First-principles data

With MACE-MPA-0 (machine-learned potential), we obtain for Ru3Rh2Co2 (C2/m) a V/N of 13 A^3/atom.

Calculations on Mn2IrRh2PtAl2 (I-4) with r2SCAN+rVV10 yield a V/N of 14 A^3/atom.

Calculations on GdYIn2Al4 (P4/mmm) with MACE-MPA-0 (machine-learned potential) yield a V/N of 21 A^3/atom.

Calculations on La4CoBiSb (Amm2) (uniaxial strain ε = +3% along [100]) with MACE-MPA-0 (machine-learned potential) yield a V/N of 30 A^3/atom.

Calculations on Hg4P6N12O (I-43m) with BEEF-vdW yield a V/N of 13 A^3/atom.

With HSE06+D3, we obtain for C8H4N2Se2 (P21/c) a V/N of 13 A^3/atom.

With DFT (PBEsol), we obtain for Ga2GeO5 (Pnnm) (pressure: 5 GPa) a V/N of 12 A^3/atom.

Calculations on Na2TlPO4 (I-42m) with DFT (PBEsol) yield a V/N of 14 A^3/atom.